[r2SCAN] rhombohedral SrIn2SnO6 [R3], Ba substituting for Sr (Ba_Sr), 1 in 4: cell parameter a = 5.638 Å, c = 14.94 Å, average of the 6 shortest interatomic distances from the doping site = 2.671 Å, change in average atomic volume = 0.960 %
[r2SCAN] monoclinic Nb3W3Mo [Cm]: cell parameter a = 4.544 Å, length of lattice vector b = 3.210 Å, c = 16.09 Å